With r²SCAN, we obtain for Ti_Zr (site 3 of 3) in zirconium gallium carbide Zr₁₀Ga₆C (P3̄1m, trigonal) (5% Ti) a lattice parameter a of 8.093 Å, a cell length c of 5.721 Å, a d_avg (doped site to nearest atom) of 2.154 Å and a ΔV_atom/V_atom of -0.838 %.